| crystal | symmetry | case | method | remark | surface energy [J/m2] |
|---|---|---|---|---|---|
| (110) intermetallic Au2Ag3Cu2 surface | Cmmm | 12.0 Å thin film | EAM (force field) | - | 1.18 |
| NaLuSe2 | R-3m | (11-20) surface, 8.0 Å film | DFT (PBEsol) | - | 0.74 |
| Ba3Zn4Ge2 | C2/m | (010) surface, 4.4 Å film | r2SCAN+SOC | doubtful: it includes the strain energy of another functional's geometry | 0.68 |
| Cd5S2Se3 | R3m | (11-20) surface, 8.5 Å film | DFT (PBEsol) | - | 0.35 |
| (100) intermetallic TaW6 surface | I4/mmm | 4.8 Å thin film | HSE06 hybrid DFT | doubtful: it includes the strain energy of another functional's geometry | 4.43 |
| Hg5SeTe4 | Cm | (010) surface, 9.1 Å film | DFT (PBEsol) | doubtful: the cells may differ in a second way, such as a distortion that only some of them made, so their differences needn't come from the stated change | 0.15 |
| (110) intermetallic Au5Cu2 surface | C2/c | 8.9 Å thin film | PET-OMAD-S (machine-learned potential) | - | 1.17 |
| Hg2SeTe | P-4m2 | (100) surface, 6.7 Å film | PET-MAD-S 1.6+D3(BJ) (machine-learned potential) | - | 0.33 |